Simulation summary

Calculations on NbRuRhGa (F-43m) with PBEsol+DMFT yield a highest long-lived on-site d-electron moment in the paramagnetic (PM) phase of 0.168 μB, a maximum instantaneous local moment of a d shell of 1.663 μB and a quasiparticle mass enhancement of 1.179.
Calculations on NiSn (No. 194) with PBEsol+DMFT yield a highest long-lived on-site d-electron moment in the paramagnetic (PM) phase of 0.043 μB, a maximum instantaneous local moment of a d shell of 0.970 μB and a quasiparticle mass enhancement of 1.208.
Calculations on ZrIrCoAl (No. 216) with PBEsol+DMFT yield a highest long-lived on-site d-electron moment in the paramagnetic (PM) phase of 0.759 μB, a maximum instantaneous local moment of a d shell of 1.539 μB and a quasiparticle mass enhancement of 2.406.
With PBEsol+DMFT, we obtain for PdNiF6 (No. 148) a highest long-lived on-site d-electron moment in the paramagnetic (PM) phase of 1.887 μB and a maximum instantaneous local moment of a d shell of 1.920 μB.
Calculations on hexagonal MoTe2 (-2% biaxial strain in the (0001) plane) with PBEsol+DMFT yield a highest long-lived on-site d-electron moment in the paramagnetic (PM) phase of 0.000 μB and a maximum instantaneous local moment of a d shell of 1.776 μB.
With PBEsol+DMFT, we obtain for TaWMoAs3 (No. 146) a highest long-lived on-site d-electron moment in the paramagnetic (PM) phase of 0.143 μB, a maximum instantaneous local moment of a d shell of 1.764 μB and a quasiparticle mass enhancement of 1.055.
With PBEsol+DMFT, we obtain for ordered CoNiAs0.25P0.75 (No. 107) (at 5 GPa) a highest long-lived on-site d-electron moment in the paramagnetic (PM) phase of 0.052 μB, a maximum instantaneous local moment of a d shell of 1.355 μB and a quasiparticle mass enhancement of 1.327.
Calculations on CrC4 (No. 128) with PBEsol+DMFT yield a highest long-lived on-site d-electron moment in the paramagnetic (PM) phase of 2.238 μB and a maximum instantaneous local moment of a d shell of 2.805 μB.
Calculations on Pd3AlGa2O6 (No. 12) with PBEsol+DMFT yield a highest long-lived on-site d-electron moment in the paramagnetic (PM) phase of 0.075 μB, a maximum instantaneous local moment of a d shell of 0.884 μB and a quasiparticle mass enhancement of 1.271.
Calculations on W3VC2N2 (R-3m) with PBEsol+DMFT yield a highest long-lived on-site d-electron moment in the paramagnetic (PM) phase of 1.086 μB, a maximum instantaneous local moment of a d shell of 2.036 μB and a quasiparticle mass enhancement of 1.672.
Calculations on Ti2SbS (No. 160) with PBEsol+DMFT yield a highest long-lived on-site d-electron moment in the paramagnetic (PM) phase of 0.160 μB, a maximum instantaneous local moment of a d shell of 1.659 μB and a quasiparticle mass enhancement of 1.207.
Calculations on MoSiSb (No. 107) with PBEsol+DMFT yield a highest long-lived on-site d-electron moment in the paramagnetic (PM) phase of 0.051 μB, a maximum instantaneous local moment of a d shell of 1.734 μB and a quasiparticle mass enhancement of 1.078.
Calculations on ordered MnAl0.75In0.25 (No. 139) with PBEsol+DMFT yield a highest long-lived on-site d-electron moment in the paramagnetic (PM) phase of 2.853 μB and a maximum instantaneous local moment of a d shell of 3.169 μB.
Calculations on ZrTaNb2 (No. 225) with PBEsol+DMFT yield a highest long-lived on-site d-electron moment in the paramagnetic (PM) phase of 0.207 μB, a maximum instantaneous local moment of a d shell of 1.769 μB and a quasiparticle mass enhancement of 1.085.
Calculations on SrRu2GeP (No. 107) with PBEsol+DMFT yield a highest long-lived on-site d-electron moment in the paramagnetic (PM) phase of 0.083 μB, a maximum instantaneous local moment of a d shell of 1.427 μB and a quasiparticle mass enhancement of 1.109.
With PBEsol+DMFT, we obtain for ordered MgMnSi0.75Ge0.25 (No. 107) (remark: not the ground state) a highest long-lived on-site d-electron moment in the paramagnetic (PM) phase of 2.204 μB and a maximum instantaneous local moment of a d shell of 2.762 μB.
Calculations on ZrMn2Co2Cu (No. 44) with PBEsol+DMFT (remark: not the ground state) yield a highest long-lived on-site d-electron moment in the paramagnetic (PM) phase of 1.637 μB and a maximum instantaneous local moment of a d shell of 2.491 μB.
With PBEsol+DMFT, we obtain for NbAg5 (No. 123) a highest long-lived on-site d-electron moment in the paramagnetic (PM) phase of 0.191 μB, a maximum instantaneous local moment of a d shell of 1.798 μB and a quasiparticle mass enhancement of 1.090.
Calculations on Ca2IrRhAg (No. 8) with PBEsol+DMFT yield a highest long-lived on-site d-electron moment in the paramagnetic (PM) phase of 0.144 μB, a maximum instantaneous local moment of a d shell of 1.103 μB and a quasiparticle mass enhancement of 1.093.
Calculations on NbZrS3Te (No. 156) with PBEsol+DMFT yield a highest long-lived on-site d-electron moment in the paramagnetic (PM) phase of 0.283 μB, a maximum instantaneous local moment of a d shell of 1.748 μB and a quasiparticle mass enhancement of 1.170.
Calculations on B19 TiPd (No. 51) with PBEsol+DMFT yield a highest long-lived on-site d-electron moment in the paramagnetic (PM) phase of 0.309 μB, a maximum instantaneous local moment of a d shell of 1.676 μB and a quasiparticle mass enhancement of 1.276.
Calculations on ZrNbMn2 (P4/mmm) with PBEsol+DMFT yield a highest long-lived on-site d-electron moment in the paramagnetic (PM) phase of 0.372 μB, a maximum instantaneous local moment of a d shell of 1.932 μB and a quasiparticle mass enhancement of 1.428.
Calculations on La2NiPd3As4 (C222) with PBEsol+DMFT yield a highest long-lived on-site d-electron moment in the paramagnetic (PM) phase of 0.062 μB, a maximum instantaneous local moment of a d shell of 0.976 μB and a quasiparticle mass enhancement of 1.111.
With PBEsol+DMFT, we obtain for Zr2TiVN4 (No. 156) (on the lattice of Zr2TiNbN4) a highest long-lived on-site d-electron moment in the paramagnetic (PM) phase of 0.503 μB, a maximum instantaneous local moment of a d shell of 1.810 μB and a quasiparticle mass enhancement of 1.299.
Calculations on VTaNbC3 (No. 5) with PBEsol+DMFT yield a highest long-lived on-site d-electron moment in the paramagnetic (PM) phase of 0.260 μB, a maximum instantaneous local moment of a d shell of 1.780 μB and a quasiparticle mass enhancement of 1.182.
With PBEsol+DMFT, we obtain for YCuO3 (No. 167) a highest long-lived on-site d-electron moment in the paramagnetic (PM) phase of 0.127 μB, a maximum instantaneous local moment of a d shell of 0.950 μB and a quasiparticle mass enhancement of 1.338.
Calculations on Ti2AgAl3 (Cmmm) with PBEsol+DMFT yield a highest long-lived on-site d-electron moment in the paramagnetic (PM) phase of 0.188 μB, a maximum instantaneous local moment of a d shell of 1.665 μB and a quasiparticle mass enhancement of 1.192.
With PBEsol+DMFT, we obtain for Ti2HfZn3 (P4/mmm) a highest long-lived on-site d-electron moment in the paramagnetic (PM) phase of 0.166 μB, a maximum instantaneous local moment of a d shell of 1.740 μB and a quasiparticle mass enhancement of 1.203.
With PBEsol+DMFT, we obtain for paramontroseite VO2 (No. 62) (+1.2% biaxial strain in the (010) plane) a highest long-lived on-site d-electron moment in the paramagnetic (PM) phase of 0.715 μB, a maximum instantaneous local moment of a d shell of 1.586 μB and a quasiparticle mass enhancement of 2.158.
Calculations on Ba2MnTeO6 (No. 225) (+0.75% biaxial strain in the (001) plane) with PBEsol+DMFT (remark: not the ground state) yield a highest long-lived on-site d-electron moment in the paramagnetic (PM) phase of 4.808 μB and a maximum instantaneous local moment of a d shell of 4.828 μB.
With PBEsol+DMFT, we obtain for delafossite PdCoO2 (+2.4% shear strain between [11-20] and [1-100]) a highest long-lived on-site d-electron moment in the paramagnetic (PM) phase of 0.051 μB, a maximum instantaneous local moment of a d shell of 1.032 μB and a quasiparticle mass enhancement of 1.219.
With PBEsol+DMFT, we obtain for Ti4AgAl3 (No. 139) a highest long-lived on-site d-electron moment in the paramagnetic (PM) phase of 0.338 μB, a maximum instantaneous local moment of a d shell of 1.684 μB and a quasiparticle mass enhancement of 1.388.